First-principles data

r2SCAN gives neutral interstitial zinc (Znᵢ) in ScZnSi (space group P6̄m2) (supercell of 36 atoms) a largest atomic shift in the host crystal of 0.681 angstrom.